First-principles data

Q: What does PBEsol give for CsCl [F-43m]?
A: The total (electronic + ionic) dielectric constant is 3.7.
Measurements on CsCl (Pm-3m) find a static permittivity of 6.95.

Task: estimate the PBE result for CdBeSi2P4 [I-4] (at 4 GPa).
Answer: total (electronic + ionic) dielectric constant 12.1